Simulation summary

niobium disulfide, freestanding sheet, 2L, θ = 0°, S aligned over a deeper S atom
functional: LDA
DOS near E_F (about ±0.2 eV): 0.578 states/eV per atom

TaS2, sheet, two layers, turned 180°, S over S
functional: r2SCAN+rVV10
DOS near E_F (about ±0.2 eV): 0.511 states/eV per atom